Computed values

At the optB88-vdW level, MgZn5O6 (space group P31m, trigonal) shows a cell volume per atom of 12.2 A^3/atom.
At the GGA-PBEsol level, a neutral aluminum antisite on the iridium site in CsCl-type AlIr (32 atoms per supercell) (remark: doubtful) shows a DOS near EF (about ±0.4 eV) of 0.258 states/eV per atom.
According to r²SCAN, Sn substituting for Si (next to 3 Ni and 6 Pd) in PdNiSi (space group P31m) (1 in 9) has a substitutional energy of 1.11 eV.
According to PET-OMat-S (machine-learned potential), In3Al2GaN6 (space group P31m, trigonal) has a cell volume per atom of 13.5 A^3/atom.
According to r²SCAN, a 3C-SiC(110) slab (slab thickness 4.6 Å, H-passivated) has an IP of 5.45 eV.
At the r²SCAN level, a chlorine dopant on a carbon site (next to 3 Hf and 3 Zr) in HfZr4C2N3 (space group Cm, monoclinic) (1-in-6 replacement) shows a DOS near EF (about ±0.4 eV) of 0.270 states/eV per atom.
According to SCAN, a (010) slab of mohite (Cu2SnS3) (17.1 Å thick layer) (remark: doubtful: it includes the strain energy of another functional's geometry) has a γ_surf of 0.52 J m⁻².
At the r²SCAN level, a nitrogen dopant on an oxygen site (next to 3 Al) in ScIn2AlO6 (space group P-6m2, hexagonal) (1-in-18 replacement) shows a total spin moment per cell of 1 μ_B and a maximum local spin moment of 0.649 μ_B.